{"formula": "delafossite AuAlO2", "sg": "R-3m, No. 166", "case": "temperature: 300", "xc": "Boltzmann equation in r2SCAN", "κ_l,avg (300 K, phonon BTE, r2SCAN) [W/m-K]": 38.66, "κ_lat along the lowest-conductivity axis (T = 300 K, BTE, r²SCAN) [W/m-K]": 34.98, "max/min LTC anisotropy at room temperature (DFT-r2SCAN + BTE)": 1.16, "mean fractional phonon linewidth at room temperature from r²SCAN Boltzmann transport calculations [%]": 0.79, "proportion of κ_L due to wave-like phonon tunnelling at room temperature (Boltzmann equation, r2SCAN) [%]": 0.39}